DFT results

Rh2B [Pnma], (112) face, B termination above B and Rh by r²SCAN -> work function 4.98 eV
PtAlSi [F-43m], (110) face, PtAlSi termination above PtAlSi by r²SCAN -> tensile surface stress averaged over directions 0.5 N/m
barium dysprosium niobate [Fm-3m], (110) face, 2 O termination above Ba2DyNbO2 by r²SCAN (remark: 4f levels left out) -> filled surface states above valence top 0.41 eV, empty surface states below conduction bottom 0.17 eV, tensile surface stress averaged over directions -0.1 N/m
BaGa2Si2O8 [C2/c], chromium-on-gallium substitution, 8f (0.13, 0.43, 0.89) by HSE06 -> transition level above valence band (+2/+1) 0.51 eV, transition level below conduction band (+2/+1) 5.49 eV, transition level above valence band (+1/0) 2.91 eV, transition level below conduction band (+1/0) 3.09 eV, transition level above valence band (0/-1) 4.79 eV, transition level below conduction band (0/-1) 1.21 eV
skutterudite cobalt triarsenide, carbon-on-arsenic substitution by HSE06 -> transition level above valence band (0/-1) 0.00 eV, transition level below conduction band (0/-1) 0.61 eV
BaV4O9 [P2/c], neutral oxygen vacancy, 4g site at (0.11, 0.36, 0.65), under O-rich conditions by r2SCAN+U -> change of net moment 2 μB
K4GeSe4 [P-43n], arsenic-on-selenium substitution, Wyck. 24i, x/a = 0.1, y/b = 0.35, z/c = 0.61 by r2SCAN+rVV10 with HSE06 band edges -> transition level above valence band (+2/+1) 0.04 eV, transition level below conduction band (+2/+1) 3.19 eV, transition level above valence band (+1/0) 0.94 eV, transition level below conduction band (+1/0) 2.30 eV, transition level above valence band (0/-1) 1.96 eV, transition level below conduction band (0/-1) 1.28 eV
CoNi3Si4 [P2_1/m], P in dilute solid solution by r²SCAN (remark: it replaces Si; with a chemical potential of -0.31 eV for the replaced atom) -> heat of solution from its element -0.48 eV
powellite (calcium molybdate), (001) face, 2 O termination above CaMo by r²SCAN -> tensile surface stress averaged over directions 1.0 N/m
Ba2AgSi3 [Fddd], Ag vacancy, in the growth that favours it most by r2SCAN with HSE06 band edges -> formation energy with Fermi level in mid gap 0.44 eV
ScSbSe3 [P2_1/m], selenium on the antimony site by r2SCAN+rVV10 with HSE06 band edges -> transition level above valence band (0/-1) 0.03 eV, transition level below conduction band (0/-1) 1.10 eV, transition level above valence band (-1/-3) 0.19 eV, transition level below conduction band (-1/-3) 0.94 eV
ZnTaO3F [P-1], Eu on Zn's site by r2SCAN with HSE06 band edges -> transition level above valence band (+2/+1) 0.85 eV, transition level below conduction band (+2/+1) 5.12 eV, transition level above valence band (+1/0) 3.72 eV, transition level below conduction band (+1/0) 2.26 eV
GdTi0.75Ga0.25O3 [Pnma], disordered solid solution by r2SCAN+U -> mean sizes of spin moments in atomic spheres (Gd) 6.84 μB, mean sizes of spin moments in atomic spheres (Ti) 0.66 μB
epsilon-Ag2V4O11 [C2/m], Si on V's site, site 4i at 0.37 0 0.58 by r2SCAN with HSE06 band edges (remark: further charges may be stable) -> unpaired electrons (charge +2) 1, unpaired electrons (charge 0) 1, unpaired electrons (charge -1) 0.00
cubic yttrium oxide [Ia-3], germanium-on-yttrium substitution next to a native oxygen interstitial by r²SCAN -> binding energy (positive if they attract) (Ge_Y(+1) + O_i(+1) → Ge_Y–O_i(+2)) 0.46 eV, binding energy (positive if they attract) (Ge_Y(+1) + O_i(0) → Ge_Y–O_i(+1)) 0.53 eV, binding energy (positive if they attract) (Ge_Y(-1) + O_i(-2) → Ge_Y–O_i(-3)) -0.20 eV
rock-salt strontium selenide [Fm-3m], arsenic-on-selenium substitution, under the most favorable growth conditions for the defect by r2SCAN+rVV10 with HSE06 band edges -> formation energy with Fermi level at valence band top (charge +3) 0.80 eV, formation energy with Fermi level at valence band top (charge +2) 0.87 eV, formation energy with Fermi level at valence band top (charge +1) 0.53 eV, formation energy with Fermi level at valence band top (charge 0) 0.97 eV, formation energy with Fermi level at valence band top (charge -1) 2.24 eV
HoMoB4 [Pbam], interstitial hydrogen atom by HSE06 (remark: 4f levels left out) -> transition level above valence band (+1/0) 0.51 eV, transition level below conduction band (+1/0) 0.00 eV
Cr0.25Mn0.75Au4 [I4/m], disordered solid solution by r²SCAN -> mean nearest neighbour distances (Cr–Au) 2.88 Å, mean nearest neighbour distances (Mn–Au) 2.88 Å
YPtP [P-6m2], (10-10) face, Y termination above Pt and, on the other side, P termination above Pt by r²SCAN -> mean surface energy 1.81 J/m², mean tensile surface stress averaged over directions 0.8 N/m
zinc hexafluorotitanate [R-3], native titanium interstitial by r2SCAN with HSE06 band edges (remark: further charges may be stable) -> unpaired electrons (charge +4) 0.00, unpaired electrons (charge +3) 1, unpaired electrons (charge +2) 2, unpaired electrons (charge 0) 2
OsGa3 [P4_2/mnm], tin-on-gallium substitution, Wyckoff position 8j (0.35, 0.35, 0.27), chemical potential limit giving the lowest defect formation energy by r2SCAN with HSE06 band edges (remark: further charges may be stable) -> formation energy with Fermi level in mid gap 0.29 eV
MoRu3 [P-6m2], Sr in dilute solid solution by r²SCAN (remark: it replaces Ru) -> heat of solution at saturation 3.81 eV, change of volume 11.8 Å³ per solute atom
anatase TiO2 [I41/amd], Al on Ti's site next to F on O's site by r²SCAN -> transition level above valence band (+1/0) -0.02 eV
L12-ordered Mn3Ir, (110) face, a half layer of MnIr termination above 2 Mn by r²SCAN -> surface energy 2.19 J/m2